Computed values

rev-vdW-DF2 predicts that adsorbed MoO$_{2}$Cl on Si-terminated Mo$_{5}$Si$_{3}$(110) (remark: this method missed its lab check on binding energies) has a harmonic free energy of adsorption at 10 Pa (200 °C) of -2.57 eV, a harmonic free energy of adsorption at 10 Pa (300 °C) of -2.26 eV and a harmonic free energy of adsorption at 10 Pa (400 °C) of -1.95 eV.

rev-vdW-DF2 predicts that CH3NCH2 adsorbed on Mo/Si-terminated tetragonal MoSi2(110) (remark: this method missed its lab check on binding energies) has a harmonic free energy of adsorption at 10 Pa (200 °C) of -0.76 eV, a harmonic free energy of adsorption at 10 Pa (300 °C) of -0.47 eV and a harmonic free energy of adsorption at 10 Pa (400 °C) of -0.19 eV.

optB88-vdW//rev-vdW-DF2 predicts that SiH3CH3 adsorbed on Si-terminated NbSi2(10-12) (remark: the same calculation in rev-vdW-DF2 missed its lab check on binding energies) has a harmonic free energy of adsorption at 10 Pa (200 °C) of 0.50 eV, a harmonic free energy of adsorption at 10 Pa (300 °C) of 0.75 eV and a harmonic free energy of adsorption at 10 Pa (400 °C) of 1.00 eV.

r2SCAN+rVV10//rev-vdW-DF2 gives cyclo[CH(CH$_{2}$CH$_{3}$)CH$_{2}$CH$_{2}$CH$_{2}$CH$_{2}$]* on Ni-terminated δ-Ni$_{2}$Si(100) (b < a < c setting) (remark: the same calculation in rev-vdW-DF2 missed its lab check on binding energies) a harmonic free energy of adsorption at 10 Pa (200 °C) of 0.20 eV, a harmonic free energy of adsorption at 10 Pa (300 °C) of 0.46 eV and a harmonic free energy of adsorption at 10 Pa (400 °C) of 0.72 eV.

rev-vdW-DF2 predicts that adsorbed AlH(CH$_{3}$)$_{2}$ on Al-terminated Al$_{3}$Ti(110) (remark: this method missed its lab check on binding energies; some starts fell apart, so it may be short-lived) has a harmonic free energy of adsorption at 10 Pa (200 °C) of -0.11 eV, a harmonic free energy of adsorption at 10 Pa (300 °C) of 0.16 eV and a harmonic free energy of adsorption at 10 Pa (400 °C) of 0.43 eV.

RPBE//rev-vdW-DF2 gives W(110) with adsorbed WF$_{3}$ (remark: the same calculation in rev-vdW-DF2 missed its lab check on binding energies) a harmonic free energy of adsorption at 10 Pa (200 °C) of -2.78 eV, a harmonic free energy of adsorption at 10 Pa (300 °C) of -2.49 eV and a harmonic free energy of adsorption at 10 Pa (400 °C) of -2.21 eV.

RPBE//rev-vdW-DF2 predicts that SiBr$_{2}$I$_{2}$(ads) on TiSi(210) (Si-term., b < c < a) (remark: the same calculation in rev-vdW-DF2 missed its lab check on binding energies; an adsorbate has partly split; some starts fell apart, so it may be short-lived) has a harmonic free energy of adsorption at 10 Pa (200 °C) of 0.74 eV, a harmonic free energy of adsorption at 10 Pa (300 °C) of 1.01 eV and a harmonic free energy of adsorption at 10 Pa (400 °C) of 1.27 eV.

optB88-vdW//rev-vdW-DF2 gives cyclo-C(CH$_{2}$CH$_{3}$)CH$_{2}$CH$_{2}$CH$_{2}$CH adsorbed on Ni(111) (remark: the same calculation in rev-vdW-DF2 missed its lab check on binding energies) a harmonic free energy of adsorption at 10 Pa (200 °C) of 0.24 eV, a harmonic free energy of adsorption at 10 Pa (300 °C) of 0.53 eV and a harmonic free energy of adsorption at 10 Pa (400 °C) of 0.80 eV.

r2SCAN+rVV10//rev-vdW-DF2 predicts that SiF3N(CH3)2 adsorbed on Si-terminated NiSi2(111) (remark: the same calculation in rev-vdW-DF2 missed its lab check on binding energies) has a harmonic free energy of adsorption at 10 Pa (200 °C) of 0.74 eV, a harmonic free energy of adsorption at 10 Pa (300 °C) of 1.00 eV and a harmonic free energy of adsorption at 10 Pa (400 °C) of 1.25 eV.

optB88-vdW//rev-vdW-DF2 gives Al(C2H5)Cl2 adsorbed on Al-terminated γ-TiAl(110) (remark: the same calculation in rev-vdW-DF2 missed its lab check on binding energies) a harmonic free energy of adsorption at 10 Pa (200 °C) of -0.47 eV, a harmonic free energy of adsorption at 10 Pa (300 °C) of -0.20 eV and a harmonic free energy of adsorption at 10 Pa (400 °C) of 0.06 eV.

r2SCAN+rVV10//rev-vdW-DF2 gives TiCl$_{3}$ on Si-terminated C54-TiSi$_{2}$(111) (remark: the same calculation in rev-vdW-DF2 missed its lab check on binding energies) a harmonic free energy of adsorption at 10 Pa (200 °C) of -0.48 eV, a harmonic free energy of adsorption at 10 Pa (300 °C) of -0.22 eV and a harmonic free energy of adsorption at 10 Pa (400 °C) of 0.03 eV.

rev-vdW-DF2 predicts that SiO adsorbed on Mo(111) (remark: this method missed its lab check on binding energies) has a harmonic free energy of adsorption at 10 Pa (200 °C) of -2.90 eV, a harmonic free energy of adsorption at 10 Pa (300 °C) of -2.66 eV and a harmonic free energy of adsorption at 10 Pa (400 °C) of -2.41 eV.

rev-vdW-DF2 gives HCl on the mixed cobalt/silicon-terminated CoSi (100) surface (remark: this method missed its lab check on binding energies) a harmonic free energy of adsorption at 10 Pa (200 °C) of 0.56 eV, a harmonic free energy of adsorption at 10 Pa (300 °C) of 0.76 eV and a harmonic free energy of adsorption at 10 Pa (400 °C) of 0.96 eV.

rev-vdW-DF2 predicts that NHNH adsorbed on Rh(111) (remark: this method missed its lab check on binding energies) has a harmonic free energy of adsorption at 10 Pa (200 °C) of -0.74 eV, a harmonic free energy of adsorption at 10 Pa (300 °C) of -0.48 eV and a harmonic free energy of adsorption at 10 Pa (400 °C) of -0.23 eV.

r2SCAN+rVV10//rev-vdW-DF2 gives cyclo[C(CH$_{2}$CH$_{3}$)(SiCl$_{3}$)CHCHCHCH]/CsCl-type RuSi(110) (Ru/Si termination) (remark: the same calculation in rev-vdW-DF2 missed its lab check on binding energies) a harmonic free energy of adsorption at 10 Pa (200 °C) of 0.43 eV, a harmonic free energy of adsorption at 10 Pa (300 °C) of 0.74 eV and a harmonic free energy of adsorption at 10 Pa (400 °C) of 1.05 eV.

RPBE//rev-vdW-DF2 predicts that CH3CCH adsorbed on Ru(10-15) (remark: the same calculation in rev-vdW-DF2 missed its lab check on binding energies) has a harmonic free energy of adsorption at 10 Pa (200 °C) of -0.97 eV, a harmonic free energy of adsorption at 10 Pa (300 °C) of -0.71 eV and a harmonic free energy of adsorption at 10 Pa (400 °C) of -0.45 eV.